Calculated properties

formula & symmetry & case & theory & theoretical E$_{gap}$ [eV] \\
\hline
AlGeP & P3m1 & - & HSE06 & 1.33 \\
(110) Co4 Ga3 Ge1 surface & P4/mmm & 8.0 Å slab & HSE12 & 0.00 \\
(001) Pd8 Ti1 surface & I4/mmm & 7.7 Å slab & HSE06 & 0.00 \\
Ba3 Ga3 Mn3 Pd2 Pt1 & Cm & - & HSE12s & 0.00 \\
Cu1 Ga2 In2 O8 Zn1 & Pm & - & PBEsol & 0.00 \\
(110) Au1 Pt5 V4 surface & P4/mmm & 7.6 Å slab & LDA & 0.00 \\
(001) sodium acid fluoride surface & Pnnm & 10.3 Å slab & SCAN & 7.47 \\
Mn4 Pb1 Sc4 Si3 & I4mm & - & HSE06 & 0.00 \\